Calculated properties

When a Ga atom (bonded to 4 O; 3.45 Å from the defect) at an O vacancy (charge 0; the missing O was bonded to 1 In and 3 Zn; nearest metals In at 1.6 Å, Zn at 1.8 Å, Zn at 2.2 Å, Zn at 2.6 Å and In at 3.2 Å) in amorphous InGaZnO4 is calculated with HSE06 on r2SCAN geometries (remark: such values missed their lab check; a learned potential made the glass), the ⁷¹Ga C_Q is 18.7 MHz.

We ran r2SCAN ΔSCF on r2SCAN+rVV10 geometries on an F atom (bonded to B, and to Mo of the surface; one of 3 alike) of intact adsorbed BF3 on clean Mo(110) (coverage = 0.89/nm2) (remark: not checked against measurements) and found that its F 1s BE shift (after adding the work function of the surface without adsorbates, reference: F attached to B in BF₃ vapor) is -4.05 eV, its F 1s BE shift, initial-state part (adsorbate-free surface WF added, reference: F bonded to B in gas-phase BF₃) is -0.13 eV and its F 1s BE shift due to final-state effects, referenced to F bound to B in BF₃ vapor (WF of the adsorbate-free surface added to the BE) is -3.92 eV.

We ran r²SCAN on the Rh(111)/Ir(111) interface between fcc Rh and fcc Ir (the lowest in energy of 3 small samples, listed from the bottom up, strained by up to 0.6%, close-packed rows parallel, with about 25% of the atoms exchanged at random between the two interfacial planes) (remark: the mixing is imposed, and needn't be stable) and found that its min. interfacial d(Rh-Ir) (bottom Rh to top Ir) is 2.68 angstrom.

When N₂H₄* decomposition to NH₂NH* + H* over Ru(0001) in the presence of coadsorbed ethylcyclopentadienyl (EtCp) at 1.3 nm⁻² (lateral cell area: 1.59 nm²) is calculated with harmonic transition-state theory on rev-vdW-DF2 (remark: this method missed its lab check on clean surfaces' barriers; any barrier to entering the layer is left out), the log10 γ (reaction probability per gas-phase collision with the surface, no blocking by the layer, 300 °C) is 0.0.

We ran B2GP-PLYP-D3(BJ)//ωB97X-D3(BJ) on gas-phase negative ion formation via e⁻ + HfCl₂Br → HfClBr + Cl⁻ (remark: not checked against measurements) and found that its thermodynamic threshold energy at 0 K is 1.70 eV.

When an O atom (of a hydroxyl; neighbours Zn at 2.03 Å (which has 5 O), In at 2.18 Å (6 O), In at 2.36 Å (6 O); H at 1.000 Å; 1.0 Å from the defect) at interstitial H (charge -1; as a hydroxyl; nearest metals Zn at 2.5 Å, In at 2.6 Å, In at 2.8 Å, In at 2.9 Å and In at 2.9 Å) in amorphous In-Zn-O with In:Zn = 5:1 is calculated with r2SCAN ΔSCF (remark: a learned potential made the glass; it may ionize in a larger cell; metals trap two of the electrons, and in HSE06 such forms are almost never as stable as charge +1; includes a lasting rearrangement of the glass; without the cell's charged background, about 0.2 eV higher per unit of positive charge), the ΔBE(O 1s) relative to the O mean in the defect-free film is 0.93 eV.

When the reaction O-AlCl2* + H2O → O-AlCl(OH)* + HCl (co-reactant's ligand exchange; following O-H* + AlCl3 → O-AlCl2* + HCl; the grafted Al is bonded to one O and one OH of the surface) on alpha-cristobalite SiO₂ (101) surface, single silanol coverage 4.9 /nm² (lateral cell area of 1.63 nm²) is calculated with transition-state theory on ωB97M-V//r2SCAN+rVV10 (remark: r2SCAN+rVV10 missed its lab check on barriers; a higher saddle may lie on the way; the products lie above the transition state), the base-10 logarithm of the rate constant (s⁻¹) at 400 °C, with the adsorbed state as the initial state is 4.3.

When an inhibitor layer of butanethiol (bound by BuSH → C4H9S* + ½ H2) on clean Cu(111) (slab cell with a surface area of 1.48 nm²) is calculated with r2SCAN+rVV10 (remark: this method missed its lab check on layers' densities and losses), the reaction energy per added molecule from 4 to 4.7 per nm² is -1.22 eV, the reaction energy per added molecule from 4.7 to 5.4 per nm² is -1.31 eV, the reaction energy per added molecule from 5.4 to 6.1 per nm² is -1.77 eV and the reaction energy per added molecule from 6.1 to 6.7 per nm² is 1.35 eV.

When one Ar atom captured by the Al monovacancy in Al-Sc compound Al₃Sc (#221) (Ar with 4 Sc and 8 Al neighbors, including vacancy formation, chemical potentials from gaseous Ar and pure Al) is calculated with r²SCAN (remark: not checked against measurements), the solution energy E_sol excluding zero-point energy is 5.81 eV and the dissolution energy including zero-point vibrational energy is 5.84 eV.

When Nb in an interstitial position in Si (N↑ − N↓ equivalent to 3 μB at q = +2 and 2 μB at q = +1) is calculated with HSE (remark: such values missed their lab check), the E(q = +2, Req of q = +1) − E(q = +2, Req of q = +2) is 0.08 eV, the electron–phonon coupling strength (Huang–Rhys factor) in charge state +2, from the geometry of charge state +1 is 2.8, the effective phonon energy ħΩ in charge state +2, along the +2/+1 configuration coordinate is 28 meV, the E(q = +1, Req of q = +2) − E(q = +1, Req of q = +1) is 0.08 eV, the electron–phonon coupling strength (Huang–Rhys factor) in charge state +1, from the geometry of charge state +2 is 2.7 and the effective phonon energy ħΩ in charge state +1, along the +2/+1 configuration coordinate is 29 meV.

When the surface reaction H₂(ads) + Cl(ads) → HCl(ads) + H(ads) on Rh(111) bearing 4.0 preadsorbed Cl per nm² (lateral cell area: 1.01 nm²) is calculated with harmonic transition-state theory on RPBE//rev-vdW-DF2 (remark: a stray imaginary mode, so a lower structure may lie near; DFT didn't follow the whole path), the log10(kf/s⁻¹) at 200 °C, per site at unit coverages is 8.1, the log10(kf/s⁻¹) at 300 °C, per site at unit coverages is 9.1 and the log10(kf/s⁻¹) at 400 °C, per site at unit coverages is 9.9.

When N on the O site in baddeleyite-type HfO₂ (charge +2, spin 1/2, on the O site with 3 Hf at a mean 2.08 Å, about C1 symmetry, nucleus: O with 1 N at 1.39 Å and 3 Hf at 2.26 to 2.28 Å, 1.39 Å from the atom with the most spin) is calculated with HSE, the principal component of A(¹⁷O) with the smallest absolute value is 6.71 MHz, the intermediate-magnitude principal value of the ¹⁷O hyperfine tensor is 10.4 MHz, the ¹⁷O HFC principal value Aii (greatest in magnitude) is -55.7 MHz and the core correction A1c to the ¹⁷O Fermi-contact hyperfine coupling is 15.4 MHz.